Computed values

rev-vdW-DF2 predicts that Co(CH3N(CH2)CH2CH2N(CH3)CH3)Cl2 adsorbed on Si-terminated CoSi2(111) has a shortest adsorbate-to-substrate Co–Si bond distance of 2.36 Å, a shortest bond from adsorbate Co to surface Co of 2.65 Å, a shortest adsorbate-to-substrate C–Si bond distance of 1.95 Å, a shortest adsorbate-to-substrate N–Si bond distance of 2.31 Å, a shortest adsorbate-to-substrate Cl–Si bond distance of 2.23 Å and a d_Co–N of the adsorbed species of 2.31 Å.